DFT results

When Al4P2AsSb [Cm] (+1.5% uniaxial strain along [010]) is calculated with PET-OMAD-S (machine-learned potential), the energy relative to the unstrained cell is 1.283 meV/atom and the uniaxial stress, positive in tension is 1.248 GPa.
We ran optB88-vdW on cubic gallium(III) arsenide ([110]–[001] shear strain: +2.25%) and found that its energy relative to the unstrained cell is 1.867 meV/atom and its shear stress is 1.099 GPa.